Simulation summary

| Formula | Case | Theory | Mo···B separation in the additional bonding contact between the reactants [Å] | Mayer bond order of the additional Mo–B bond between the two reactants | Total Hirshfeld charge of the reactant 1 fragment [e] |
|---|---|---|---|---|---|
| intermediate of the gas-phase ligand exchange Mo(N(CH3)2)4 + BH3 → MoH(N(CH3)2)3 + BH2N(CH3)2 | singlet, both breaking and forming bonds present | ωB97X-V | 2.54 | 0.14 | 0.31 |